Simulation summary

| Formula | Symmetry | System | Method | Remark | Result |
|---|---|---|---|---|---|
| intermetallic PdNiSn4 | No. 123 | - | PET-OMat-S (machine-learned potential) | - | arithmetic mean of the Voigt and Reuss shear moduli 9.82 GPa; Hill Young's modulus EH 28.23 GPa; C11 85.20 GPa; C12 74.61 GPa; C13 62.69 GPa; C33 96.77 GPa |
| intermetallic PdPtNi2 | No. 123 | - | GGA-PBEsol | - | B0 230 GPa |
| K3BAsP | No. 9 | - | r²SCAN | doubtful | me* 0.69 mₑ |
| LuHAt2 | No. 194 | - | HSE06+D3(BJ) | - | theoretical Eg^dir 3.452 eV |
| intermetallic TaNbMoRh | No. 99 | - | optB88-vdW | - | atomic volume 16.5 Å^3/atom |
| intermetallic LiTiRhPb | No. 216 | external pressure of 10 GPa | r²SCAN | - | lattice parameter along the a axis 6.215 Å; ρ 10.09 g/cc; mean nearest-neighbour distance 2.691 Å; shortest Li–X distance (X in the first shell) 2.691 Å; maximum first-shell bond length around lithium 2.691 Å; ΔV/V -6.502 % |
| rubidium gold sulfide (RbAuS) | No. 63 | - | DD-RSH-CAM | - | theoretical Eg^dir 4.041 eV |
| intermetallic Mg2ZrCu | No. 139 | - | GGA-PBEsol | - | theoretical E_gap 0.00 eV |
| NaLi2Zr3Rh3Sn3 | No. 44 | - | LAK | doubtful | harmonic mean of the directional hole effective masses 0.644 mₑ |
| intermetallic Ti3Ni2Ga | No. 123 | - | MACE-MPA-0 (machine-learned potential) | - | C44 56.59 GPa; Poisson's ratio (Hill) 0.368; aggregate compressional wave velocity VP 5.275 km s⁻¹; S-wave velocity of the polycrystalline material 2.408 km s⁻¹; Debye temperature (elastic) 332.2 K |
| intermetallic ScZr4Cd | No. 65 | - | r²SCAN | doubtful: it relaxed to a cell whose proportions differ from the given one's by over 8% | B0 78 GPa |
| barium nickel phosphide (BaNi2P2) | No. 139 | (001)-plane biaxial strain: +1.2% | HSE06 | - | atomic volume 18.8 Å^3/atom |
| intermetallic CoNi7 | No. 65 | - | r2SCAN+rVV10 | doubtful: the run may have ended in a false, metastable or unconverged electronic or spin state | magnetization M 0.62 μB per atom |
| intermetallic CuInSn | No. 46 | - | r²SCAN | - | atomic volume 20.0 Å^3/atom |
| KGeP | P3m1 | - | PET-OMat-S+D3(BJ) (machine-learned potential) | - | lowest optical-branch frequency at the BZ center (negative for an imaginary mode) 96.84 1/cm |
| cesium yttrium lutetium fluoride (CsYLuF7) | No. 38 | - | GGA-PBEsol | doubtful | harmonic mean of the directional hole effective masses 5.833 mₑ |
| CsLiZnTe2 | P3m1 | - | MVS | - | me* 0.23 mₑ |
| francium cesium copper fluoride (Fr2CsCuF6) | No. 225 | - | r²SCAN | - | lowest optical-branch frequency at the BZ center (negative for an imaginary mode) 35.99 1/cm |
| scandium indium aluminum nitride (ScIn2AlN4) | No. 65 | - | GGA-PBEsol | - | lowest optical-branch frequency at the BZ center (negative for an imaginary mode) 101.2 1/cm |
| Ba2Sr2Ag4Sb3As | No. 8 | - | r²SCAN | - | ΔHf -0.91 eV atom⁻¹ |
| Hf4PdAl | I422 | - | PET-OMat-S (machine-learned potential) | - | C44 34.78 GPa; Poisson's ratio (Hill) 0.399; aggregate compressional wave velocity VP 3.539 km s⁻¹; S-wave velocity of the polycrystalline material 1.450 km s⁻¹; Debye temperature (elastic) 180.0 K |
| lithium copper vanadium sulfide (LiCu2VS4) | No. 111 | - | r²SCAN | - | ΔHf -0.92 eV atom⁻¹ |
| SnPtS2Se2 | P-3m1 | - | rVV10 | - | lowest optical-branch frequency at the BZ center (negative for an imaginary mode) 30.97 1/cm |
| Ag2SnGeBr6 | No. 146 | under uniaxial strain of -4.5% in the [0001] direction, other dimensions fixed | PET-MAD-S 1.6+D3(BJ) (machine-learned potential) | - | lowest optical-branch frequency at the BZ center (negative for an imaginary mode) 17.13 1/cm |